DFT results

We ran WC on ScSn2Ge (Cmcm) and found that its DOS within ~0.4 eV of EF is 0.426 states/eV per atom. We ran TASK on Fe₃O₄ (Fd3̄m, no. 227) and found that its DOS within ~0.4 eV of EF is 0.486 states/eV per atom, its spin polarisation near the Fermi level is -99.98 % and its maximum spin magnetic moment on a single atom is 4.122 μ_B. Measurements on it find an ordered moment of 3.82 μB (single crystal, for Fe, 298 K, A (tetrahedral) site, 1.2% Ti, room temperature uncertain). When substitutional N on the S site (N_S) (site 2 of 3) in Ta₂PdS₆ (C2/m, no. 12) (1 in 18) is calculated with MS0, the DOS within ~0.4 eV of EF is 0.182 states/eV per atom. We ran rev-vdW-DF2 on TiTaIr2Co4 (Pmm2) and found that its DOS within ~0.4 eV of EF is 1.042 states/eV per atom. We ran HISS on substitutional S on the Se site (S_Se) (next to 4 Ca and 2 Y) in CaYSe₂ (P4/mmm, no. 123) (12.5% S) and found that its DOS within ~0.4 eV of EF is 0.268 states/eV per atom. When HfZrCSb (P63mc) is calculated with GGA-PBEsol, the DOS within ~0.4 eV of EF is 0.439 states/eV per atom. We ran vdW-DF-C09 on MoIr₃ (P6₃/mmc, no. 194) and found that its DOS within ~0.4 eV of EF is 0.639 states/eV per atom. When La₂Rh₄AgSn₃ (C222, no. 21) is calculated with r2SCAN+SOC, the DOS within ~0.4 eV of EF is 0.557 states/eV per atom. We ran r²SCAN on FePd₅Sb (P4/mmm, no. 123) and found that its DOS within ~0.4 eV of EF is 0.416 states/eV per atom and its maximum spin magnetic moment on a single atom is 3.691 μ_B. When In substituting for Al in Fe4AlSi3 (P4/mmm) (1 in 4) is calculated with GGA-PBEsol, the DOS within ~0.4 eV of EF is 0.555 states/eV per atom. We ran v2-sregTM on a neutral Ta-on-Ti antisite (Ta_Ti) in Ti₂TaSn (P4/mmm, no. 123) (32-atom cell) and found that its DOS within ~0.4 eV of EF is 0.795 states/eV per atom. When substitutional Bi on the Fe site (Bi_Fe) in Fe₃Ge (Pm3̄m, no. 221) (16.7% Bi) is calculated with WC, the DOS within ~0.4 eV of EF is 1.083 states/eV per atom, the spin polarisation near the Fermi level is -43.03 %, the total magnetization of the cell is 11.22 μ_B and the maximum spin magnetic moment on a single atom is 2.688 μ_B. We ran r2SCAN+rVV10 on CuMnO₂F₂ (Cmmm, no. 65) and found that its DOS within ~0.4 eV of EF is 0.331 states/eV per atom, its spin polarisation near the Fermi level is 81.92 % and its maximum spin magnetic moment on a single atom is 3.094 μ_B. We ran r2SCAN+D3(BJ)-ATM on substitutional Sb on the Ir site (Sb_Ir) in NiAs-type IrSn (5.56% Sb) and found that its DOS within ~0.4 eV of EF is 0.406 states/eV per atom. We ran optPBE-vdW on Ca₂Mg₂₅Sc₁₈Ru₉ (Pm, no. 6) (far pair) and found that its DOS within ~0.4 eV of EF is 0.492 states/eV per atom. When BaSr₃Pt₈Ge₂Sb₆ (Fmm2, no. 42) is calculated with r²SCAN, the DOS within ~0.4 eV of EF is 0.452 states/eV per atom. We ran r²SCAN on Ta₄IrPdNi₂Si₈ (Cm, no. 8) and found that its DOS within ~0.4 eV of EF is 0.391 states/eV per atom and its E_mix (ref. Ta₂PdNiSi₄ and Ta₂IrNiSi₄, both Pm) is 9.208 meV/atom. We ran GGA-PBEsol on Au₄Sn₃ (I4̄3d, no. 220) and found that its DOS within ~0.4 eV of EF is 0.360 states/eV per atom. We ran HSE on substitutional S on the B site (S_B) in AlB2-type NbB₂ (P6/mmm, no. 191) (1 in 16) and found that its DOS within ~0.4 eV of EF is 0.348 states/eV per atom. We ran r²SCAN on substitutional Pd on the Ir site (Pd_Ir) (next to 8 Ir and 4 Ru) in RuIr₃ (P4/mmm, no. 123) (1 in 24) and found that its DOS within ~0.4 eV of EF is 0.899 states/eV per atom. We ran HSEsol on YFe₂GeP (I4mm, no. 107) and found that its DOS within ~0.4 eV of EF is 0.324 states/eV per atom. We ran HSE on substitutional Sc on the Zr site (Sc_Zr) in ZrPdAg (P4/nmm, no. 129) (1 in 8) and found that its DOS within ~0.4 eV of EF is 0.543 states/eV per atom. We ran GGA-PBEsol on S substituting for Te in Y10In3Te3 (P-62m) (1 in 6) and found that its DOS within ~0.4 eV of EF is 0.785 states/eV per atom. When substitutional Zn on the In site (Zn_In) in Mg₃HfIn₄ (C2/m, no. 12) (1 in 16) is calculated with r²SCAN, the DOS within ~0.4 eV of EF is 0.420 states/eV per atom. When neutral interstitial O (Oᵢ) in ZnIn₂ (Fm3̄m, no. 225) (24-atom cell) is calculated with r2SCAN+rVV10 (remark: doubtful), the DOS within ~0.4 eV of EF is 0.310 states/eV per atom. We ran LDA+SOC on La₂FeGaC (P4/mmm, no. 123) and found that its DOS within ~0.4 eV of EF is 0.848 states/eV per atom, its maximum spin magnetic moment on a single atom is 0.078 μ_B and its largest absolute orbital contribution to an atom's magnetic moment is 0.010 μ_B. When Hf₃Zr₂Se₇Te₃ (P3m1, no. 156) is calculated with r2SCAN+SOC, the DOS within ~0.4 eV of EF is 0.206 states/eV per atom. We ran LDA on a neutral H interstitial in Ti5B2Se (I4/mcm) (32-atom cell) and found that its DOS within ~0.4 eV of EF is 0.998 states/eV per atom. We ran r2SCAN+SOC on YbGa₂Al₂ (I4/mmm, no. 139) and found that its DOS within ~0.4 eV of EF is 1.666 states/eV per atom. We ran r2SCAN+rVV10 on substitutional S on the Se site (S_Se) (next to 1 Cr and 2 V) in V₃CrSe₈ (R3̄m, no. 166) (1 in 16) (remark: doubtful: the cells may differ in a second way, such as a distortion that only some of them made, so their differences needn't come from the stated change) and found that its DOS within ~0.4 eV of EF is 0.416 states/eV per atom, its spin polarisation near the Fermi level is 66.39 %, its total magnetization of the cell is 10.81 μ_B and its maximum spin magnetic moment on a single atom is 2.748 μ_B. When Ba2AuZn3 (Fmmm) is calculated with GGA-PBEsol, the DOS within ~0.4 eV of EF is 0.651 states/eV per atom. When Ge4P7N (R3) is calculated with TASK, the DOS within ~0.4 eV of EF is 0.185 states/eV per atom.